DFT results

AsN3O2Si4 in No. 1, ordered, space group P1, 42% unlike pairs by PBEsol -> ΔE_f -1.33 eV atom⁻¹